Simulation summary

According to HSE06 + spin-orbit coupling, BaS₃Sn₂ (space group P2₁/m) has a n_i at 900 K of 1.1e+15 cm⁻³.

At the r2SCAN + spin-orbit coupling level, AuInS₃Sn (space group Cmcm) (remark: The undoped crystal's own electrons and holes change the coefficient by 10 μV/K or more up to 10¹⁸ per cm³ at 900 K, and the second set's often at heavier doping and lower temperature too. Those values hang on the gap, and on giving electrons and holes the same relaxation time. r2SCAN usually makes a gap too narrow. HSE06 gives these bands a gap of 1.26 eV) shows a n_i at 600 K of 1.3e+16 cm⁻³ and a n_i at 900 K of 5e+17 cm⁻³.

At the r2SCAN + spin-orbit coupling level, BaK₄O₁₂U₃ (space group Im-3m) shows a n_i at 900 K of 3.1e+16 cm⁻³.

At the r2SCAN + spin-orbit coupling level, Ag₂GaInSe₄ (space group I-4) (remark: The undoped crystal's own electrons and holes change the coefficient by 10 μV/K or more up to 10¹⁸ per cm³ at 600 K and up to 10¹⁹ at 900 K, and the second set's often at heavier doping and lower temperature too. Those values, of which some even have their sign reversed, hang on the gap, and on giving electrons and holes the same relaxation time. r2SCAN usually makes a gap too narrow. HSE06 gives these bands a gap of 1.15 eV) shows a n_i at 600 K of 3.6e+16 cm⁻³ and a n_i at 900 K of 6e+17 cm⁻³.

At the r2SCAN + spin-orbit coupling level, Cu₂Se₃SiTeZn (space group Cm) (remark: The undoped crystal's own electrons and holes change the coefficient by 10 μV/K or more up to 10¹⁸ per cm³ at 600 K and up to 10¹⁹ at 900 K, and the second set's often at heavier doping and lower temperature too. Those values, of which some even have their sign reversed, hang on the gap, and on giving electrons and holes the same relaxation time. r2SCAN usually makes a gap too narrow. HSE06 gives these bands a gap of 1.27 eV) shows a n_i at 600 K of 4.1e+16 cm⁻³ and a n_i at 900 K of 8.6e+17 cm⁻³.

At the r2SCAN + spin-orbit coupling level, cubic perovskite AgNbO₃ shows a n_i at 900 K of 1.1e+16 cm⁻³.

At the r2SCAN + spin-orbit coupling level, SrGe3S4 (space group Pm) (remark: The undoped crystal's own electrons and holes change the coefficient by 10 μV/K or more up to 10¹⁸ per cm³ at 900 K, and the second set's often at heavier doping and lower temperature too. Those values hang on the gap, and on giving electrons and holes the same relaxation time. r2SCAN usually makes a gap too narrow. HSE06 gives these bands a gap of 1.19 eV) shows a n_i at 600 K of 9.1e+15 cm⁻³ and a n_i at 900 K of 3.1e+17 cm⁻³.

At the HSE06 + spin-orbit coupling level, AgCd2InSe4 (space group I-42m) shows a n_i at 600 K of 2.2e+14 cm⁻³ and a n_i at 900 K of 1.9e+16 cm⁻³.

At the r2SCAN + spin-orbit coupling level, ordered In₀.₈₇₅Al₀.₁₂₅P (space group F-43m) shows a n_i at 900 K of 5.9e+15 cm⁻³.

At the HSE06 + spin-orbit coupling level, CdZnTeSe (space group I212121) shows a n_i at 900 K of 2.5e+15 cm⁻³.

According to r2SCAN + spin-orbit coupling, InLaTe₂ (space group Amm2) (remark: The undoped crystal's own electrons and holes change the coefficient by 10 μV/K or more up to 10¹⁹ per cm³ at 600 K and up to 10²⁰ at 900 K, and the second set's often at heavier doping and lower temperature too. Those values, of which some even have their sign reversed, hang on the gap, and on giving electrons and holes the same relaxation time. r2SCAN usually makes a gap too narrow. HSE06 gives these bands a gap of 0.41 eV) has a n_i at 300 K of 5.8e+16 cm⁻³, a n_i at 600 K of 2.5e+18 cm⁻³ and a n_i at 900 K of 1.2e+19 cm⁻³.

According to r2SCAN + spin-orbit coupling, Ca2AuN (space group Cmcm) (remark: The undoped crystal's own electrons and holes change the coefficient by 10 μV/K or more up to 10²⁰ per cm³ at 300 K, up to 10²⁰ at 600 K and up to 10²¹ at 900 K, and the second set's often at heavier doping and lower temperature too. Those values, of which some even have their sign reversed, hang on the overlap, and on giving electrons and holes the same relaxation time. r2SCAN can close a real gap. HSE06 gives these bands no gap) has a n_i at 300 K of 8.3e+19 cm⁻³, a n_i at 600 K of 1.5e+20 cm⁻³ and a n_i at 900 K of 2.3e+20 cm⁻³.